Compound	Space group	System	Method	Result	experimental value
PbSe3Sr2	No. 71	-	at 0 K, the Pockels tensor	largest clamped electro-optic coefficient 0.00 pm/V; maximum clamped EO figure of merit n³r/ε_r (ε_r in the field direction) 0.00 pm/V; maximum clamped electro-optic figure of merit n³r 0.0 pm/V	-
Pt4SeS3	P-4m2	temperature: 300	Boltzmann equation in PET-MAD, on a structure that the potential relaxed and DFT didn't	mean lattice thermal conductivity κ_L at 300 K (BTE, machine learning potential) 41.97 W/(m·K); largest principal value of the lattice thermal conductivity tensor at 300 K (machine learning interatomic potential, phonon BTE) 46.95 W/(m·K); lattice thermal conductivity along the least conductive direction at 300 K (BTE, machine-learned potential) 32 W/(m·K); max-to-min anisotropy ratio of the phonon thermal conductivity at 300 K from BTE calculations with a machine-learned force field 1.47; mean phonon thermal conductivity κ_ph at 300 K for isotopically pure material (Boltzmann transport, machine-learned force field) 42.93 W/(m·K); mean ratio of phonon linewidth to phonon frequency at 300 K from the Boltzmann equation with MLIP force constants 0.3 %	-
tetragonal zirconium dioxide	-	-	hybrid DFT (HSE06)	calculated minimum direct band gap 5.77 eV	ZrO2 (tetragonal, P42/nmc): smallest direct gap = 5.87 eV (film, nanostructure, 5 nm layers in Al2O3 nanolaminate, Al2O3 absorption subtracted, optical transmission and reflection)
BaSe2Zn	No. 36	-	at 0 K, r²SCAN	largest clamped electro-optic coefficient 3.85 pm/V; maximum n³r (clamped) 57.0 pm/V; maximum clamped EO figure of merit n³r/ε_r (ε_r in the field direction) 3.06 pm/V	-
anatase IrO2	I41/amd	-	DFT (r2SCAN)	calculated density 10.30 g cm⁻³; formation energy with respect to competing phases 318 meV atom⁻¹; cohesion energy 4.90 eV/atom; electronic DOS g(E_F) 0.58 per eV per atom	IrO2 (tetragonal, P42/mnm): density = 11.66 g/cm³, cohesive energy = 4.6736 eV per atom (0 K)
RaSrAs2	P63/mmc	-	hybrid DFT (HSE06)	calculated minimum direct band gap 0.38 eV	-
calcium hexafluorozirconate (CaZrF6)	No. 11	-	hybrid DFT (HSE06)	calculated bandgap energy 8.38 eV	-
BaLi4Sb2	No. 166	-	hybrid DFT (HSE06)	calculated minimum direct band gap 1.69 eV	-